Q: What does DFT (r2SCAN) give for Y3Zn3Sn2 (space group Cmcm)?
A: The volume is 23 Å³/atom.

Q: What does DFT (r2SCAN) give for Mg5Zn3 (space group Cmmm, orthorhombic)?
A: The volume is 19 Å³/atom.